hybrid DFT (HSE06) run on a Ga vacancy near the interface of pseudomorphic Al0.25Ga0.75N on GaN(0001), 4.2 Å into the GaN from interface 2, the N face, (000-1), of GaN against Al0.25Ga0.75N, at a site bonded to 4 N (remark: one site in one model; a metastable level; a broken-symmetry spin state; this method missed its lab check) finished: +1/0 CTL relative to the GaN VBM = 0.72 eV, CTL (+1/0) depth below the GaN CBM = 2.49 eV, +1/0 CTL relative to the Al0.25Ga0.75N VBM = 0.89 eV, CTL (+1/0) depth below the Al0.25Ga0.75N CBM = 2.82 eV
PBEsol ΔSCF on r2SCAN+rVV10 geometries run on bare (001) surface of C54-TiSi2, S atom (bonded to 2 O, and to Si of the surface) of intact adsorbed SO2, coverage 0.64 per nm² (remark: its lab check passed, but had no case like this; the thin slab distorts; the surface is metastable, as it has a lower form; at best metastable, as a reacted form is lower) finished: S 2p3/2 binding energy (referenced to the Fermi level, calibrated to one measured line) = 165.06 eV
r2SCAN on HSE06 geometries run on α-Al2O3 (R-3c), Rh on Al's site, charge -1, spin 1/2, about C1 symmetry, nucleus: Al with 6 O at 1.82 to 2.03 Å, 2.76 Å from the atom with the most spin (remark: the isotropic part lacks core polarization) finished: ²⁷Al isotropic hyperfine coupling constant = -4.70 MHz, ²⁷Al anisotropic hyperfine constant b (A∥ = a + 2b) = 0.75 MHz
r2SCAN+rVV10 run on unsupported (100) nanosheet comprising 8 cationic layers of t-Hf0.5Zr0.5O2 (P42/nmc), indexed on a 3.6 × 3.6 × 5.2 Å cell, Hf and Zr in alternate planes, with 3 HF taken up on each face per 37 Å² cell (remark: not checked against measurements; it may have no barrier to the lower form; sensitive to the arrangement of H; only metastable) finished: CN_eff (cation layer 7 from the higher-E_vac side) = 6.8, CN_eff (cation layer 8 from the higher-E_vac side) = 6.3